Formula	System	Method	Remark	Nuclear quadrupole coupling constant C_Q of ⁶⁷Zn [MHz]	EFG tensor asymmetry
InGaZnO<sub>4</sub> quenched into the amorphous state at 270 K ps⁻¹	Zn atom (with a share of the trapped electrons; neighbours O at 2.06, 2.10 and 2.24 Å; nearest metal Zn at 2.57 Å; 1.67 Å from the defect) at an O vacancy (charge 0; the missing O was bonded to 1 In and 2 Zn; nearest metals Zn at 1.7 Å, Zn at 1.7 Å, In at 2.5 Å, Ga at 3.6 Å and Zn at 3.6 Å)	r2SCAN	such values missed their lab check; a learned potential made the glass	19.0	0.75